## tetragonal CaHfO3 (P4mm)
r2SCAN meta-GGA results
ordinary index of refraction n_o (E ⊥ c): 1.981
refractive index n_c (E ∥ c): 1.948

## γ-CuMoO4 (P-1)
r2SCAN meta-GGA results
highest phonon frequency ω_max: 1012 1/cm
zone-center wavenumber ν_LO of the highest longitudinal mode: 1012 1/cm
mean phonon frequency: 372 1/cm
Debye temperature from the mean phonon frequency: 714 K
max. phononic bandgap width: 44 1/cm
ZPVE: 69.3 meV atom⁻¹